Calculated properties

a mean-field microkinetic model on optB88-vdW//rev-vdW-DF2 (worse than guessing on published processes) gives thermal ALD growth of Mo on the Mo(110) surface by alternating pulses of CpMo(η3-allyl)(CO)2 and N2H4 (doses: 10 Pa for 2 s then 100 Pa for 10 s, with 5 s purges) (remark: this model missed its lab check; the precursor already loosens a ligand as it lands; the model has no sink for the precursor's carbon, so any that stays limits growth; saturation is unsure, as dense layers rebuild the surface; self-limited growth, with solid C favoured) a net GPC (Mo, 400 °C) of 0.36 atoms/nm².